Calculations on orthorhombic NaLi<sub>2</sub>In<sub>3</sub>Se<sub>3</sub>S<sub>3</sub> (space group I2<sub>1</sub>2<sub>1</sub>2<sub>1</sub>, orthorhombic) with r2SCAN+rVV10 yield a net magnetic moment of 0.0 μB/atom.